With PBEsol, we obtain for W5Nb (Cmmm) a density of states within about 0.2 eV of the Fermi energy of 0.430 states/eV per atom.